Calculated properties

[DFT-PBE] HgCdS2 (space group Cm) (remark: doubtful: it includes the strain energy of another functional's geometry): energy of formation = -0.4 eV per atom
[PET-OMAD-S (machine-learned potential)] InSc3BN5 (space group I4mm): energy of formation = -0.9 eV per atom
[revPBE] rock-salt ZrN (space group Fm-3m): energy of formation = -1.6 eV per atom [observed: formation enthalpy = -368.4 kJ/mol (298 K)]
[DFT-PBE] Li2H2OTe (space group Pm): energy of formation = -0.9 eV per atom
[MACE-MPA-0 (machine-learned potential)] Ba2YTaO6 (space group Fm-3m): energy of formation = -3.3 eV per atom
[LAK] GeSi5C2 (space group R3m) (remark: doubtful: it includes the strain energy of another functional's geometry): energy of formation = 0.4 eV per atom
[DFT-r2SCAN] TaHf2NbSi4 (space group Pmmm) (remark: doubtful: it includes the strain energy of another functional's geometry): energy of formation = -0.3 eV per atom
[DFT (LDA)] ReSSe (space group R3m) (remark: doubtful: it includes the strain energy of another functional's geometry): energy of formation = -0.3 eV per atom
[optB88-vdW] Ir2NbTa (space group P4/mmm): energy of formation = -0.6 eV per atom
[DFT-PBEsol] NbTaNa2O6 (space group R3): energy of formation = -2.7 eV per atom
[DFT-PBE] NiVGe2Si2 (space group F222): energy of formation = 0.0 eV per atom
[SevenNet-l3i5+D3(BJ) (machine-learned potential)] Hf8CaBa7O24 (space group Pm-3m): energy of formation = -3.5 eV per atom
[rev-vdW-DF2] MoH (space group P42/mmc): energy of formation = 0.2 eV per atom
[PET-OMAD-S (machine-learned potential)] AlTa (space group P4/mmm): energy of formation = -0.2 eV per atom [observed: AlTa (phase not stated): formation enthalpy = -19.2 kcal/mol (298 K)]
[PET-OMat-S (machine-learned potential)] MoZrTi2Si4 (space group Pm): energy of formation = -0.7 eV per atom
[DFT-PBE] Au3Bi2 (space group P-3m1) (remark: doubtful: it includes the strain energy of another functional's geometry): energy of formation = 0.1 eV per atom
[PET-OMAD-S (machine-learned potential)] ZrSi2N4 (space group P21/m): energy of formation = -1.2 eV per atom
[DFT-PBE] Ni9Mg2Ca (space group R-3m): energy of formation = -0.2 eV per atom
[DFT (LDA)] ZrF4 (space group P2/c) (remark: doubtful: it includes the strain energy of another functional's geometry): energy of formation = -3.9 eV per atom [observed: ZrF4 (β, monoclinic, C2/c): formation enthalpy = -456.8 kcal/mol (single crystal, 298.15 K)]
[DFT-PBE] Cs4CrPtF12 (space group R-3m): energy of formation = -2.5 eV per atom
[WC] Cr6SiAs (space group Pm-3) (remark: doubtful: it includes the strain energy of another functional's geometry): energy of formation = -0.2 eV per atom
[SevenNet-0 (machine-learned potential)] NbNCl (space group Pmn21): energy of formation = -1.0 eV per atom
[DFT (LDA)] ZnSiN2 (space group R3m): energy of formation = -0.8 eV per atom
[LAK] fluorite RuO2 (remark: doubtful: it includes the strain energy of another functional's geometry): energy of formation = -1.2 eV per atom [observed: RuO2 (P42/mnm): formation enthalpy = -72.8 kcal/mol, or -1.05 eV/atom (298 K)]
[DFT (LDA)] PbGeH8 (space group Amm2): energy of formation = 0.1 eV per atom
[LAK] Li2VSe2 (space group P-4m2), spins ferromagnetic (remark: doubtful: it includes the strain energy of another functional's geometry): energy of formation = -1.1 eV per atom
[SevenNet-0 (machine-learned potential)] VMoN2 (space group P-6m2): energy of formation = -0.6 eV per atom
[DFT-PBEsol] Au3CuSn4 (space group P2/m) (remark: doubtful: it includes the strain energy of another functional's geometry): energy of formation = -0.2 eV per atom
[DFT-PBEsol] Pb3Ta2O8 (space group C2): energy of formation = -2.1 eV per atom
[PBE+D3] Sn5PbC6 (space group P3m1) (remark: doubtful: it includes the strain energy of another functional's geometry): energy of formation = 0.8 eV per atom
[DFT-PBE] SnGa3Pt2 (space group R3m): energy of formation = -0.5 eV per atom
[DFT-PBE] VHfN2 (space group P-3m1): energy of formation = -1.0 eV per atom